At the HSE06, on the structure from r2SCAN+U level, VCaO₃ in P-1, #2 shows an ε∞ of 4.31.
At the r2SCAN level, InSbS₃ in R3m, #160 shows an ε∞ of 10.67.
At the HSE06, on the structure from r2SCAN+rVV10 level, Mg4MnTe4S in I-4 shows an ε∞ of 5.01.
At the r2SCAN level, Si₈H₃Br₃ in P6₃, #173 shows an ε∞ of 5.62, a lowest Γ-point optical vibrational wavenumber of 41 cm⁻¹, an ω_max(Γ) with LO–TO splitting of 2244 cm⁻¹ and a Pekar factor 1/ε∞ − 1/ε_0 of 0.0265.
At the r2SCAN0 level, MgBa₂F₆ in P-3m1, #164 shows an ε∞ of 2.34, a lowest Γ-point optical vibrational wavenumber of 47 cm⁻¹ and an ω_max(Γ) with LO–TO splitting of 537 cm⁻¹.
At the r2SCANh level, Al₁₁O₁₅N in P1, #1 shows an ε∞ of 3.01, a lowest Γ-point optical vibrational wavenumber of 210 cm⁻¹ and an ω_max(Γ) with LO–TO splitting of 993 cm⁻¹.
At the HSEsol level, In₃AgSb₂Te₂ in P-4m2, #115 shows an ε∞ of 11.37, a lowest Γ-point optical vibrational wavenumber of 35 cm⁻¹ and an ω_max(Γ) with LO–TO splitting of 195 cm⁻¹.
At the r2SCAN level, Rb2TiAs2 in Ibam shows an ε∞ of 7.84.
According to r2SCAN0, Re₂Rb₄O₉ in P2₁, #4 has an ε∞ of 2.47, a lowest Γ-point optical vibrational wavenumber of 8 cm⁻¹ and an ω_max(Γ) with LO–TO splitting of 979 cm⁻¹.
According to r2SCANh, SnHg₂SiP₄ in I-4, #82 has an ε∞ of 11.84, a lowest Γ-point optical vibrational wavenumber of 41 cm⁻¹ and an ω_max(Γ) with LO–TO splitting of 474 cm⁻¹.
According to r2SCAN, LiAlO2 in I41/amd has an ε∞ of 3.00, a min. optical phonon freq. of 187 cm⁻¹, an ω_max(Γ) with LO–TO splitting of 860 cm⁻¹ and a Pekar factor 1/ε∞ − 1/ε_0 of 0.264.
At the r2SCANh level, TaBi₃O₇ in Cmcm, #63 shows an ε∞ of 6.00, a lowest Γ-point optical vibrational wavenumber of -152 cm⁻¹ and an ω_max(Γ) with LO–TO splitting of 880 cm⁻¹.